Calculated properties

Nb(Mg) in magnesium oxide (MgO) (Fm-3m) (charge +2, spin 1/2, about D4h symmetry, nucleus: Mg with 6 O at 2.05 to 2.15 Å, 3.04 Å from the atom with the most spin, mean of 4 alike) was studied in r²SCAN on HSE06 geometries (remark: the isotropic part lacks core polarization), where its ²⁵Mg Fermi contact term a_iso equals -1.08 MHz and its anisotropic ²⁵Mg hyperfine coupling constant b (A∥ = a + 2b) equals -0.13 MHz.